Simulation summary

compound & space group & case & theory & γ$_{surf}$ [J m⁻²] \\
\hline
Gd$_3$Rh$_2$Tl$_3$ & #189 & (11$\bar{2}$0) facet & r2SCAN & 1.0 \\